CuAgCdSnSe4 in C2 | B1WC | calculated band gap: 0.54 eV
MgPd2Ag6(1 0 0) slab in No. 12, film thickness 11.5 Å | SOGGA | calculated band gap: 0.00 eV
HfSn2GeO8(0 0 1) slab in No. 71, film thickness 10.0 Å | HSE06 | calculated band gap: 2.63 eV
La3Ni4Si2(0 1 0) slab in No. 12, film thickness 4.0 Å | r²SCAN+rVV10 | calculated band gap: 0.00 eV
MgZrTiO5 in C2/m | r2SCAN | calculated band gap: 3.44 eV
Cd2HgS3(1 0 0) slab in No. 36, film thickness 18.6 Å | PBEsol+D3 | calculated band gap: 1.11 eV
TaTi2C3(11-20) slab in No. 164, film thickness 9.2 Å | HSEsol | calculated band gap: 0.00 eV
Cu5In(1 0 0) slab in No. 65, film thickness 3.8 Å | vdW-DF-C09 | calculated band gap: 0.00 eV
Ba2OHI in C2/m, (100) surface, 6.1 Å film | HSE06 | calculated band gap: 4.08 eV
LaC8(10-10) slab in No. 191, film thickness 8.6 Å | r²SCAN+SOC | calculated band gap: 0.00 eV
K2CuVSe4(1 0 0) slab in No. 70, film thickness 6.9 Å | r2SCAN (remark: doubtful: the run may have ended in a false, metastable or unconverged electronic or spin state) | calculated band gap: 0.00 eV
V2Mo(1 1 0) slab in No. 139, film thickness 10.6 Å | PBEsol | calculated band gap: 0.00 eV